{"compound": "reaction Me-amd* → CH3NC(CH3)NCH2* + H* on Al-terminated RuAl(100)", "system": "Me-amd: N,N'-dimethylacetamidinate", "method": "RPBE//rev-vdW-DF2", "intrinsic activation energy of the surface step, from the adsorbed reactant [eV]": 1.75}
{"compound": "decomposition of the PH adsorbate to H and P adatoms on cobalt (0001)", "method": "r2SCAN+rVV10//rev-vdW-DF2", "remark": "the same calculation in rev-vdW-DF2 missed its lab check; the path may rise further; only an estimate, as no saddle converged", "intrinsic activation energy of the surface step, from the adsorbed reactant [eV]": 0.11}
{"compound": "decomposition step of surface-bound cyclic C(CH2CH3)CH(O)CHCHCHCH to cyclic C(CH2CH2)CH(O)CHCHCHCH plus adsorbed H on Ru(10-15)", "method": "rev-vdW-DF2", "remark": "this method missed its lab check", "intrinsic activation energy of the surface step, from the adsorbed reactant [eV]": 0.44}
{"compound": "reaction AlBr* → Al* + Br* on Al-terminated γ-TiAl(110)", "method": "r2SCAN+rVV10//rev-vdW-DF2", "remark": "the same calculation in rev-vdW-DF2 missed its lab check; the slab's lower magnetic state isn't used", "intrinsic activation energy of the surface step, from the adsorbed reactant [eV]": 1.04, "transition-state energy referenced to the vapor-phase reactant [eV]": -1.82}
{"compound": "surface reaction CH3CHNCH3_ads → CH3CNCH3_ads + H_ads on single-crystal Cu(111)", "method": "optB88-vdW//rev-vdW-DF2", "remark": "the same calculation in rev-vdW-DF2 missed its lab check", "intrinsic activation energy of the surface step, from the adsorbed reactant [eV]": 1.09, "transition-state energy referenced to the vapor-phase reactant [eV]": 0.29}
{"compound": "reaction Al(N(CH3)2)(CH3)2* → Al(CH3)2* + N(CH3)2* on Mo(321)", "method": "RPBE//rev-vdW-DF2", "intrinsic activation energy of the surface step, from the adsorbed reactant [eV]": 0.05, "transition-state energy referenced to the vapor-phase reactant [eV]": -1.46}
{"compound": "the reaction CH2C(O)CHCCHC* → CCHCCHCO* + CH2* on Rh(111)", "method": "rev-vdW-DF2", "remark": "this method missed its lab check", "intrinsic activation energy of the surface step, from the adsorbed reactant [eV]": 1.11}
{"compound": "SiHCl2* → SiCl2* + H* on the Si-terminated tetragonal MoSi2(112) surface", "method": "r2SCAN+rVV10//rev-vdW-DF2", "remark": "the same calculation in rev-vdW-DF2 missed its lab check", "intrinsic activation energy of the surface step, from the adsorbed reactant [eV]": 0.70}
{"compound": "HCHO* dissociation to CH2* + O* over Si-precovered, Si-terminated CoSi2(111) (16.1 adatoms/nm²)", "system": "simulation cell of 1.12 nm² in the surface plane", "method": "optB88-vdW//rev-vdW-DF2", "remark": "the same calculation in rev-vdW-DF2 missed its lab check on clean surfaces' barriers", "intrinsic activation energy of the surface step, from the adsorbed reactant [eV]": 1.16, "E_TS − E(separately adsorbed products) [eV]": 0.92, "transition-state energy referenced to the vapor-phase reactant [eV]": -0.35, "transition-state energy relative to that on the clean surface, both referenced to the gas phase [eV]": 0.34}
{"compound": "surface reaction C2H6_ads → C2H5_ads + H_ads on single-crystal Ir(111)", "method": "RPBE//rev-vdW-DF2", "remark": "the reactant is unbound in this method, so this means little", "intrinsic activation energy of the surface step, from the adsorbed reactant [eV]": 0.80}
{"compound": "the reaction Al(CH3CH(CH2)CH3)Br* → AlBr* + CH3CH(CH2)CH3* on Al-terminated Al3Ta(110)", "method": "optB88-vdW//rev-vdW-DF2", "remark": "the same calculation in rev-vdW-DF2 missed its lab check", "intrinsic activation energy of the surface step, from the adsorbed reactant [eV]": 1.13}
{"compound": "the reaction Sc(cyclo[C(CH2)CHCHCHCH])(MeCp)2* → Sc(MeCp)2* + cyclo[C(CH2)CHCHCHCH]* on Al/Sc-terminated Al3Sc(111)", "method": "r2SCAN+rVV10//rev-vdW-DF2", "remark": "the same calculation in rev-vdW-DF2 missed its lab check; a bond is so stretched that an adsorbate may be little more than its pieces; the path may rise further; the path may not begin at the reactant's pose; only an estimate, as no saddle converged", "intrinsic activation energy of the surface step, from the adsorbed reactant [eV]": 0.39}
{"compound": "CH3C(O)CHC(CH2)O_ad → CH2C(O)CHC(CH2)O_ad + H_ad on PtSi (011) (Si-terminated, axes b < a < c)", "method": "r2SCAN+rVV10//rev-vdW-DF2", "remark": "the same calculation in rev-vdW-DF2 missed its lab check; the barrier may be too low, as DFT didn't follow the whole path", "intrinsic activation energy of the surface step, from the adsorbed reactant [eV]": 0.66}
{"compound": "splitting of surface-bound HCO into surface-bound CH and O on the Co/Si-terminated (100) face of CoSi already carrying 13.7 adsorbed silicon atoms per square nanometer", "system": "simulation cell of 1.17 nm² in the surface plane", "method": "optB88-vdW//rev-vdW-DF2", "remark": "the same calculation in rev-vdW-DF2 missed its lab check on clean surfaces' barriers; the surface itself rearranges; the barrier may be far too high, as the path may not begin at the reactant's lowest pose", "intrinsic activation energy of the surface step, from the adsorbed reactant [eV]": 1.19}
{"compound": "the reaction AlH3(N(CH3)3)* → AlH2(N(CH3)3)* + H* on Al-terminated Al3Ti(110)", "method": "r2SCAN+rVV10//rev-vdW-DF2", "remark": "the same calculation in rev-vdW-DF2 missed its lab check", "intrinsic activation energy of the surface step, from the adsorbed reactant [eV]": 0.06, "transition-state energy referenced to the vapor-phase reactant [eV]": -1.62}
{"compound": "SiH3N(CH3)2_ad → SiH2N(CH3)2_ad + H_ad on IrSi (011) (Si-terminated, axes b < a < c)", "method": "rev-vdW-DF2", "remark": "this method missed its lab check; a pose with a barely broken bond is lower; it probably has a faster way to split; the saddle is mainly another motion than the bond's breaking", "intrinsic activation energy of the surface step, from the adsorbed reactant [eV]": 0.06}
{"compound": "CH2C* → CH2* + C* on Si-terminated Mo5Si3(110)", "method": "RPBE//rev-vdW-DF2", "remark": "the barrier may be too low, as DFT didn't follow the whole path", "intrinsic activation energy of the surface step, from the adsorbed reactant [eV]": 1.79}
{"compound": "the reaction cyclo[CCHCHCHCHCH]* → cyclo[CCCHCHCHCH]* + H* on Si-terminated TiSi(210) (axes b < c < a)", "method": "r2SCAN+rVV10//rev-vdW-DF2", "remark": "the same calculation in rev-vdW-DF2 missed its lab check", "intrinsic activation energy of the surface step, from the adsorbed reactant [eV]": 1.06}
{"compound": "reaction SiH2OH* → SiHOH* + H* on Ru/Si-terminated CsCl-type RuSi(110)", "method": "optB88-vdW//rev-vdW-DF2", "remark": "the same calculation in rev-vdW-DF2 missed its lab check", "intrinsic activation energy of the surface step, from the adsorbed reactant [eV]": 0.53}
{"compound": "elementary step Mo(NH2)Br2* → MoBr2* + NH2* on the Mo/N termination of β-Mo2N(001)", "method": "rev-vdW-DF2", "remark": "this method missed its lab check", "intrinsic activation energy of the surface step, from the adsorbed reactant [eV]": 0.58}
{"compound": "formation of Ta(HCl)(NH2)Cl3* from Ta(NH3)Cl4* on the N-terminated (10-11) facet of ε-phase TaN", "method": "r2SCAN+rVV10//rev-vdW-DF2", "remark": "the same calculation in rev-vdW-DF2 missed its lab check; only an estimate, as no saddle converged; further bonds break past the saddle", "intrinsic activation energy of the surface step, from the adsorbed reactant [eV]": 1.90}
{"compound": "reaction cyclo[CH(SiCl2)CHCHCHCH]* → (Cp)* + SiCl2* on Sc/Si-terminated ScSi(010) (axes c < a < b)", "method": "RPBE//rev-vdW-DF2", "remark": "the program warned about an electronic state; the saddle is mainly another motion than the bond's breaking; further bonds break past the saddle", "intrinsic activation energy of the surface step, from the adsorbed reactant [eV]": 0.44}
{"compound": "elementary step CHOH* → CH* + OH* on NiAl(110) with mixed Al/Ni termination", "method": "optB88-vdW//rev-vdW-DF2", "remark": "the same calculation in rev-vdW-DF2 missed its lab check", "intrinsic activation energy of the surface step, from the adsorbed reactant [eV]": 0.29}
{"compound": "reaction cyclo[CCH2CHCHCHCHCHCH]* → CH2CCHCHCHCHCHCH* on Al-terminated θ-CuAl2(001)", "method": "RPBE//rev-vdW-DF2", "intrinsic activation energy of the surface step, from the adsorbed reactant [eV]": 1.23}
{"compound": "reaction SiCl* → Cl* + Si* on Si-terminated MnP-type RhSi(011) (axes b < a < c)", "method": "RPBE//rev-vdW-DF2", "intrinsic activation energy of the surface step, from the adsorbed reactant [eV]": 0.49}
{"compound": "the reaction cyclo[CH2CHCHCHCHCH]* → C6H6* + H* on Si-terminated Mo3Si(110)", "method": "r2SCAN+rVV10//rev-vdW-DF2", "remark": "the same calculation in rev-vdW-DF2 missed its lab check", "intrinsic activation energy of the surface step, from the adsorbed reactant [eV]": 1.29}
{"compound": "reaction HF* → F* + H* on Ni/Si-terminated NiSi(010) (axes b < a < c)", "method": "r2SCAN+rVV10//rev-vdW-DF2", "remark": "the same calculation in rev-vdW-DF2 missed its lab check; the saddle is mainly another motion than the bond's breaking", "intrinsic activation energy of the surface step, from the adsorbed reactant [eV]": 0.05, "transition-state energy referenced to the vapor-phase reactant [eV]": -0.23}
{"compound": "reaction TiCl* → Ti* + Cl* on Si/Ti-terminated C54-TiSi2(131) (axes a < b < c)", "method": "rev-vdW-DF2", "remark": "this method missed its lab check", "intrinsic activation energy of the surface step, from the adsorbed reactant [eV]": 0.82}
{"compound": "splitting of CH3N(CH)CH* into co-products CH3NCH* and CH* on the (111) face of nickel", "method": "RPBE//rev-vdW-DF2", "intrinsic activation energy of the surface step, from the adsorbed reactant [eV]": 0.68}